{"compound": "clean Ru(0001)", "system": "reaction HfI4 → HfI3* + I* at a full inhibitor layer of ethanol (bound by EtOH → C2H5O* + ½ H2; 5.7 per nm²), 10 Pa gas pressure, 1.57 nm² cell", "method": "transition-state theory on optB88-vdW//r2SCAN+rVV10", "remark": "not checked against measurements; a product has no bond to the surface, and might desorb; from a constrained structure, not a true saddle; includes a rearrangement of the surface; other bonds change too; the inhibitors move aside, over an unknown barrier; the top may be a constrained point on the way into the layer; with estimated vibrations", "log10 of the reverse rate constant in s⁻¹ (250 °C)": -26.7}